{"compound": "InGaSe2", "system": "two-dimensional crystal", "method": "r2SCAN", "average in-plane Young's modulus Y2D [N/m]": 62.80}
{"compound": "SnBiSbSe4", "system": "two-dimensional crystal", "method": "PET-OMat-S (machine-learned potential)", "average in-plane Young's modulus Y2D [N/m]": 60.50}
{"compound": "WTe2 (tungsten ditelluride)", "system": "two-dimensional crystal", "method": "PBE", "average in-plane Young's modulus Y2D [N/m]": 87.00}
{"compound": "MgCl2 (magnesium chloride)", "system": "two-dimensional crystal", "method": "MACE-MPA-0+D3(BJ) (machine-learned potential)", "average in-plane Young's modulus Y2D [N/m]": 40.07}
{"compound": "Bi2Se3", "system": "sheet", "method": "r2SCAN", "average in-plane Young's modulus Y2D [N/m]": 26.96}
{"compound": "C (carbon)", "system": "two-dimensional crystal", "method": "PBEsol", "average in-plane Young's modulus Y2D [N/m]": 345.0}
{"compound": "MoSe2 (molybdenum diselenide)", "system": "two-dimensional crystal", "method": "revPBE", "average in-plane Young's modulus Y2D [N/m]": 96.11}
{"compound": "Sc2Te3 (scandium(III) telluride)", "system": "two-dimensional crystal", "method": "PET-MAD-S 1.6 (machine-learned potential)", "average in-plane Young's modulus Y2D [N/m]": 71.23}
{"compound": "ZnH2O2", "system": "two-dimensional crystal", "method": "MACE-MPA-0 (machine-learned potential)", "average in-plane Young's modulus Y2D [N/m]": 51.57}
{"compound": "AlS (aluminum monosulfide)", "system": "two-dimensional crystal", "method": "PBEsol", "average in-plane Young's modulus Y2D [N/m]": 37.28}
{"compound": "TiSe2 (titanium diselenide)", "system": "two-dimensional crystal", "method": "PET-OMat-S (machine-learned potential)", "average in-plane Young's modulus Y2D [N/m]": 55.78}
{"compound": "MoSSe", "system": "sheet", "method": "r2SCAN", "average in-plane Young's modulus Y2D [N/m]": 88.73}
{"compound": "Ga2Se2Te", "system": "two-dimensional crystal", "method": "PET-OMAD-S (machine-learned potential)", "average in-plane Young's modulus Y2D [N/m]": 85.17}
{"compound": "SnPtTe4", "system": "two-dimensional crystal", "method": "PET-MAD-S 1.6+D3(BJ) (machine-learned potential)", "average in-plane Young's modulus Y2D [N/m]": 45.46}
{"compound": "In2TeSe", "system": "sheet", "method": "r2SCAN", "average in-plane Young's modulus Y2D [N/m]": 48.51}
{"compound": "SnSSe", "system": "two-dimensional crystal", "method": "SevenNet-0 (machine-learned potential)", "average in-plane Young's modulus Y2D [N/m]": 39.26}
{"compound": "InGaTe2", "system": "two-dimensional crystal", "method": "LDA", "average in-plane Young's modulus Y2D [N/m]": 52.86}
{"compound": "P (phosphorus)", "system": "two-dimensional crystal", "method": "PBEsol", "average in-plane Young's modulus Y2D [N/m]": 54.83}
{"compound": "HfSSe", "system": "sheet", "method": "PET-OMat-S (machine-learned potential)", "average in-plane Young's modulus Y2D [N/m]": 67.60}
{"compound": "MgI2 (magnesium iodide)", "system": "two-dimensional crystal", "method": "PET-MAD-S 1.6 (machine-learned potential)", "average in-plane Young's modulus Y2D [N/m]": 29.75}
{"compound": "ReSSe", "system": "sheet", "method": "CHGNet 0.3.0 (machine-learned potential)", "average in-plane Young's modulus Y2D [N/m]": 40.84}
{"compound": "CdSe (cadmium selenide)", "system": "two-dimensional crystal", "method": "PBE", "average in-plane Young's modulus Y2D [N/m]": 53.58}
{"compound": "MoTe2 (molybdenum ditelluride)", "system": "two-dimensional crystal", "method": "PBE", "average in-plane Young's modulus Y2D [N/m]": 78.25}
{"compound": "Bi2S3 (bismuth sulfide)", "system": "two-dimensional crystal", "method": "LDA", "average in-plane Young's modulus Y2D [N/m]": 70.68}
{"compound": "BAs (boron arsenide)", "system": "two-dimensional crystal", "method": "RPBE", "average in-plane Young's modulus Y2D [N/m]": 111.3}
{"compound": "SnSe (tin selenide)", "system": "two-dimensional crystal", "method": "PBE", "average in-plane Young's modulus Y2D [N/m]": 47.65}
{"compound": "BN (boron nitride)", "system": "two-dimensional crystal", "method": "revPBE+D3(BJ)", "average in-plane Young's modulus Y2D [N/m]": 278.0}
{"compound": "BiSbS3", "system": "two-dimensional crystal", "method": "PBE", "average in-plane Young's modulus Y2D [N/m]": 69.54}
{"compound": "TiTe2 (titanium ditelluride)", "system": "two-dimensional crystal", "method": "PBEsol", "average in-plane Young's modulus Y2D [N/m]": 42.28}
{"compound": "ZnS (zinc sulfide)", "system": "two-dimensional crystal", "method": "PBE", "average in-plane Young's modulus Y2D [N/m]": 44.41}
{"compound": "MoS2 (molybdenum disulfide)", "system": "two-dimensional crystal", "method": "Stillinger-Weber (force field)", "average in-plane Young's modulus Y2D [N/m]": 97.79}
{"compound": "BSb (boron antimonide)", "system": "two-dimensional crystal", "method": "revPBE+D3(BJ)", "average in-plane Young's modulus Y2D [N/m]": 90.47}